Calculated properties

formula	symmetry	system	theory	remark	result
HfSnS3	Pnma	S vacancy, site 4c at 0.27 0.25 0.22	r²SCAN+rVV10 with HSE06 band edges	further charges may be stable	transition level above valence band (+2/+1) 0.68 eV; transition level below conduction band (+2/+1) 0.99 eV; transition level above valence band (+1/0) 0.95 eV; transition level below conduction band (+1/0) 0.72 eV
Te2SO7	Pmn21	Tb on Te's site	HSE	The perfect crystal gains by a distortion that a defect or a carrier set off in another calculation, so it is probably unstable at 0 K, and these numbers are for the undistorted form; 4f levels left out	transition level above valence band (+1/-1) 0.95 eV; transition level below conduction band (+1/-1) 3.50 eV
InGaZnO4	P2/m	Li-Li pair (Li_Zn–Li_Zn), ordered alloy	r²SCAN	-	transition level above valence band (-1/-2) 0.37 eV
SbAsSe3	Pnma	interstitial H	DD-RSH-CAM	-	transition level above valence band (+1/0) 0.84 eV; transition level below conduction band (+1/0) 0.00 eV
BiSbTe3	P2/m	H interstitial defect (H_i)	HSE	-	transition level above valence band (+1/-1) 0.54 eV; transition level below conduction band (+1/-1) 0.10 eV
Si2ON2	Cmc21	Cl on O's site	HSE	further charges may be stable	transition level above valence band (+1/-1) 4.04 eV; transition level below conduction band (+1/-1) 2.55 eV
InSiTe3	P-31m	Br-for-Te substitution (Br_Te)	HSE	further charges may be stable	transition level above valence band (+1/0) 0.94 eV; transition level below conduction band (+1/0) 0.02 eV
triclinic BiNbO4	-	Nb interstitial (Nb_i)	HSE	further charges may be stable	transition level above valence band (+1/0) 3.04 eV; transition level below conduction band (+1/0) 0.80 eV; transition level above valence band (0/-1) 3.35 eV; transition level below conduction band (0/-1) 0.50 eV